Crystal	Space group	Method	Result
NbInBaO₅	C2/c	r²SCAN	electron mass (along b) 0.51 m_e; electron mass (at 3° from [101]) 0.57 m_e; electron mass (along [10−1]) 0.97 m_e
Au₂NiSb₆	P3̄1m	r2SCAN+rVV10	states at Fermi level with spin-orbit coupling 0.38 per eV per atom
Ca₂SrAs₂	P3̄m1	r2SCAN+rVV10	electron density of states mass 1.7 m_e; effective density of conduction states at 300 K 5.4e+19 per cm³; distance to the next conduction band 0.95 eV; hole mass 0.92 m_e; hole density of states mass 1.5 m_e; effective density of valence states at 300 K 4.5e+19 per cm³
CaMnCuC	P4/nmm	r²SCAN	electrons per atom (filled shells, Mn 3d) 5.8; band centre from the Fermi level (filled shells, Mn 3d) -2.95 eV; electrons per atom (filled shells, Cu 3d) 9.8; band centre from the Fermi level (filled shells, Cu 3d) -2.98 eV; electrons per atom (filled shells, C 2p) 3.6; band centre from the Fermi level (filled shells, C 2p) -4.08 eV